DFT results

DFT (r2SCAN) run on Al4SbAs3 (space group P-43m, #215) finished: bulk modulus = 70 GPa
SevenNet-l3i5 (machine-learned potential) run on FePtNi2 (space group P-6m2) finished: bulk modulus = 161 GPa
SevenNet-l3i5+D3(BJ) (machine-learned potential) run on RbAlHf2O6 (space group P4/mmm, #123) finished: bulk modulus = 152 GPa
DFT (PBEsol) run on Al2InGaO6 (space group R3) finished: bulk modulus = 206 GPa
GFN1-xTB (tight binding) run on In2Ga2AlP4As (space group Cm, #8) finished: bulk modulus = 69 GPa
MACE-MPA-0 (machine-learned potential) run on Fe2GeSi (space group Pmn21, #31) finished: bulk modulus = 137 GPa
DFT (PBEsol) run on Ta3NbC4 (space group Pm-3m, #221) finished: bulk modulus = 340 GPa
MACE-MPA-0 (machine-learned potential) run on ScInO3 (space group R-3, #148) finished: bulk modulus = 162 GPa